First-principles data

PBEsol on HSE06 geometries predicts that the Ga-N pair (Ga_{Zr}–N_{O}) in baddeleyite (zirconia) (charge +1, spin 1/2, on the O site with 3 Zr at a mean 2.09 Å, about C1 symmetry, nucleus: Zr with 7 O at 2.02 to 2.37 Å, 3.29 Å from the atom with the most spin) (remark: this charge is never the stable one; the isotropic part is numerically unsure by about 3 MHz; the isotropic part lacks core polarization) has an isotropic ⁹¹Zr hyperfine coupling a of -8.84 MHz.